First-principles data

formula & symmetry & system & method & remark & E_f [eV/atom] & experiment \\
\hline
orthorhombic Nb3N5 & Cmcm & - & GGA-PBEsol & - & -1.01 & - \\
sodium hexabromorhenate & - & 2D sheet & r²SCAN & doubtful: it includes the strain energy of another functional's geometry & -1.17 & - \\
Al3InP2As2 & Fmm2 & - & r²SCAN & doubtful: it includes the strain energy of another functional's geometry & -0.61 & - \\
monoclinic Ga6AlIn5As3Sb9 & Cm & - & r²SCAN & - & -0.27 & - \\
monoclinic NbSbO5 & Cc & - & MACE-MPA-0 (machine-learned potential) & - & -2.08 & - \\
beta-Y2Si2O7 & C2/m & - & GGA-PBE & - & -3.21 & - \\
rhombohedral yttrium orthoaluminate & R-3c & - & LAK & doubtful: it includes the strain energy of another functional's geometry & -3.64 & YAlO3 (perovskite, Pnma): formation enthalpy = -1813.4 kJ/mol (298 K) \\
elpasolite Rb2NaScF6 & - & - & revPBE & - & -3.21 & - \\
orthorhombic vanadium(III) oxide chloride & Pmmn & - & LDA & doubtful: it includes the strain energy of another functional's geometry & -2.03 & formation enthalpy = -144 kcal/mol (298 K) \\
rhombohedral Sn4S5Se3 & R3m & - & GGA-PBE & - & -0.35 & - \\
monoclinic TaNbWSe5S & Cm & - & PBE+D3(BJ) & - & -0.81 & - \\
In2Sb2TeSe5 & - & 2D sheet & GGA-PBE & - & -0.32 & - \\
t-zirconium dioxide & - & - & GGA-PBE & doubtful: it includes the strain energy of another functional's geometry & -3.39 & ZrO2 (phase not stated): formation enthalpy = -1097.5 kJ/mol (single crystal, 298.15 K, combustion calorimetry) \\
orthorhombic NbWMo & Fmm2 & - & MACE-MPA-0 (machine-learned potential) & - & -0.07 & - \\
monoclinic Bi2BrI5 & Cm & 2D sheet, 1 layer & r2SCAN+D4 & doubtful: it includes the strain energy of another functional's geometry & -0.77 & - \\
tetragonal Co3Ni3Sb2 & P4mm & - & GGA-PBE & doubtful: it includes the strain energy of another functional's geometry & -0.02 & - \\